Simulation summary

bare amorphous InGaZnO4, surface Zn atom (bonded to 3 O; 1.4 Å below the adsorbate-free surface's top heavy atom) beside reacted H2O (split into OH (on Ga and In) and H (on O)), coverage 0.86 per nm²
functional: r2SCAN+rVV10
remark: one small patch, and a learned potential made the glass; other products may be lower
shortest Zn–O bond: 1.82 Å
max. Zn-O bond distance: 2.04 Å

hydroxylated wurtzite ZnO(0001), with 5.6 bridging OH per nm², surface Zn atom (bonded to 4 O; 1.2 Å below the adsorbate-free surface's top heavy atom; one of 3 alike) beside reacted SiCl4 (split into Cl3Si (on O) and Cl (on Zn)), coverage 0.92 per nm²
functional: r2SCAN+rVV10
remark: the slab has an unscreened polarization field; other products may be lower
shortest Zn–O bond: 1.97 Å
max. Zn-O bond distance: 2.11 Å